First-principles data

TiCuZnIn (Pmmm) | r2SCAN (remark: metallic, and in good metals electrons carry most of the heat) | Pugh's ratio B/G 2.17 | longitudinal sound velocity 4.81 km s⁻¹ | transverse sound velocity 2.57 km s⁻¹ | average sound velocity 2.87 km s⁻¹ | θ_Debye 339 K | lower limit of lattice thermal conductivity 0.87 W/mK